- Si dangling bond back-bonded to three O atoms near the interface of SiO₂ on Si₀.₇₅Ge₀.₂₅(110) strained to Si, 4.3 Å into the amorphous SiO2 from interface 2, total charge 0, reaction: Si• + NH3 → Si-NH2 + H: HISS (remark: one path at one site in one model; the bonds that change differ from those named; an end point may not be fully relaxed; the products have a lower arrangement; not checked against measurements) energy of the final state relative to the neutral dangling bond alone and NH3 in the gas -0.11 eV
- O₂Si≡Si• centre near the SiO₂/Si(111) interface, 1.4 Å into the amorphous SiO2 from interface 1, total charge 0, reaction: Si• + NH3 → Si-NH2 + H: r2SCAN (remark: one path at one site in one model; the released atom ends up bonded, not free; an end point may not be fully relaxed; the path dips below its end; not checked against measurements) energy of the final state relative to the neutral dangling bond alone and NH3 in the gas -0.82 eV
- Si dangling bond with two Si and one O back bonds near the interface of Si(001) with a HfO₂/SiO₂ stack, 0.6 Å into the Si from interface 1, the upper (001) face of Si against SiO2, total charge 0, reaction: Si• + NH3 → Si-NH2 + H: HISS (remark: one path at one site in one model; the bonds that change differ from those named; the released atom ends up bonded, not free; may include a change elsewhere in the stack; the products have a lower arrangement; not checked against measurements) energy of the final state relative to the neutral dangling bond alone and NH3 in the gas -0.31 eV